Calculated properties

Q: What does DFT-PBEsol give for Hf1 Si4 Ta2 Ti1 (Pmmm)?
A: The cell length a is 3.611 Å, the cell parameter along the b axis is 4.556 Å, the lattice constant c is 7.532 Å, the D_calc is 9.388 g/cm³, the ⟨d_NN⟩ is 2.590 Å and the shortest center-to-vertex distance in the Ta coordination polyhedron is 2.593 Å.

Task: estimate the DFT-PBEsol result for Mn3NiN (P-4m2) (-2.4% biaxial strain in the (001) plane).
Answer: cell length a 3.660 Å, lattice constant c 3.773 Å, D_calc 7.805 g/cm³, ⟨d_NN⟩ 1.983 Å, shortest center-to-vertex distance in the Mn coordination polyhedron 1.836 Å and d_max from Mn to its first coordination shell 1.886 Å

Task: estimate the DFT-PBEsol result for Ba1 Ca1 Cd2 O4 (P4/mmm).
Answer: cell length a 4.328 Å, lattice constant c 6.787 Å, D_calc 6.089 g/cm³ and ⟨d_NN⟩ 2.311 Å

Q: What does DFT-r2SCAN give for C1 Li4 O6 Ti1 (C2)?
A: The cell length a is 9.585 Å, the cell parameter along the b axis is 5.384 Å, the lattice constant c is 5.604 Å, the D_calc is 2.560 g/cm³, the ⟨d_NN⟩ is 1.659 Å and the ∠(a, c) of the conventional cell is 124.6 deg.